HfMgTi<sub>2</sub>Sb<sub>2</sub> (I4mm), lattice parameters set to HfMgTi<sub>2</sub>Bi<sub>2</sub> values by r²SCAN (remark: doubtful: the average over energy may be far from the value at the Fermi level itself, and can even change the other way) → near-Fermi-level density of states (DOS, window half-width ≈ 0.2 eV) 0.777 states/eV per atom
HfZr<sub>2</sub>O (C2), at 6 GPa by GGA-PBEsol → V/N 17 Å³/atom